Computed values

We ran r2SCAN meta-GGA on Y$_3$Au$_4$Ga$_4$ in Immm and found that its states at the Fermi level per eV per atom of its element (Y 4d) is 0.60, its states at the Fermi level per eV per atom of its element (Au 5d) is 0.081, its states at the Fermi level per eV per atom of its element (Ga 4s) is 0.053 and its states at the Fermi level per eV per atom of its element (Ga 4p) is 0.35.